compound  space group  case  method  strain-induced change in total energy [meV/atom]  applied uniaxial stress (σ > 0 for tension) [GPa]
HfNbO4  P-4m2  +2% uniaxial strain along [001]  PET-OMat-S (machine-learned potential)  2.953  4.138